Formula, Case, Functional, Si-Si distance at the transition state (a bond that the reaction forms) [Å], Cl-Si distance at the transition state (a bond that the reaction forms) [Å], Si-Cl distance at the transition state (a bond that the reaction breaks) [Å], Lower bound on the transition state's imaginary frequency [cm-1]
otherwise H-covered Si(001)-2×1 with rebonded SB steps, "reaction SiCl4(g) → SiCl3* + Cl* (dissociative adsorption) at the two atoms of the upper terrace's last dimer (bare Si and bare Si), 4.73 nm² cell", r²SCAN+rVV10, 2.95, 3.76, 2.07, 129